{"formula": "La₂MgTiO₆", "sg": "R-3", "xc": "DFT-HSE06", "calculated E_gap [eV]": 5.0}
{"formula": "V₅WRu₆", "sg": "P2/m", "xc": "DFT-r2SCAN", "ρλ along the worst axis [×10⁻¹⁶ Ω m²]": 20.2}
{"formula": "Nb₂S", "sg": "C2/m", "xc": "DFT-r2SCAN", "Bader partial charge averaged over Nb sites [e]": 0.60, "Bader partial charge averaged over S sites [e]": -1.20}
{"formula": "Sr₃Au₂", "sg": "P4/mbm", "xc": "DFT-r2SCAN", "Sr-4d N(EF) per eV per Sr atom": 0.77, "Au-5d N(EF) per eV per Au atom": 0.046}
{"formula": "SrAgCoF6", "sg": "P42nm", "xc": "r²SCAN+U", "DOS effective mass md* of the conduction band [m_0]": 28, "NC (300 K) [cm^-3]": 3.7e+21, "CB1–CB2 separation within the CBM spin channel [eV]": 0.00, "effective mass of holes [m_0]": 6.1, "valence band DOS mass [m_0]": 12, "effective valence band density of states (300 K) [cm^-3]": 1e+21}
{"formula": "Sc₂RhGe₂", "sg": "P4/mbm", "xc": "DFT-r2SCAN", "remark": "metallic, and in good metals electrons carry most of the heat", "bulk-to-shear modulus ratio": 2.17, "longitudinal speed of sound [km s⁻¹]": 5.65, "S-wave velocity VS [km s⁻¹]": 3.02, "average sound velocity [km s⁻¹]": 3.37, "Debye temperature [K]": 388, "κL,min [W/(m K)]": 0.97}
{"formula": "Zr₅Ru₄Cu", "sg": "P4/mmm", "xc": "DFT-r2SCAN", "450 nm reflectance [%]": 45, "550 nm reflectance [%]": 50, "633 nm reflectance [%]": 54, "650 nm reflectance [%]": 55}
{"formula": "MnSn₂S₃", "sg": "Pnma", "xc": "DFT-HSE06", "calculated direct gap Eg^dir [eV]": 1.00, "calculated energy gap including spin-orbit interaction [eV]": 0.97}
{"formula": "MgRhSb", "sg": "Pnma", "xc": "DFT-r2SCAN", "Bader partial charge averaged over Mg sites [e]": 1.61, "Bader partial charge averaged over Rh sites [e]": -1.11, "Bader partial charge averaged over Sb sites [e]": -0.50}
{"formula": "LiNpSb₂O₈", "sg": "Cmmm", "xc": "DFT-r2SCAN", "E_above_hull [meV/atom]": 49, "cohesive energy Ec [eV per atom]": 4.94, "ρ_calc [g/cm³]": 6.78, "DFT+SOC formation energy [eV per atom]": -2.151}
{"formula": "ScV₂Pt₉", "sg": "P4/mmm", "xc": "DFT-r2SCAN", "calculated E_gap [eV]": 0.0}
{"formula": "CuZnF₆", "sg": "P-31c", "xc": "DFT-r2SCAN", "μ_0M_s [T]": 0.13, "spin polarisation P(EF) [%]": 100}